DFT results

r2SCAN+rVV10 predicts that Au2PbP2 in Cmcm has a current spin polarisation (positive for majority spin) of 0.00 %, a root mean square Fermi velocity of 8.00 10⁵ m/s, a lowest plasma frequency ωp along any direction of 4.88 eV, a ρλ of 15.6 10⁻¹⁶ Ω m², a ρλ figure of merit along the optimum axis of 12.9 10⁻¹⁶ Ω m² and a resistivity–mean free path product along the least favorable axis of 19.1 10⁻¹⁶ Ω m².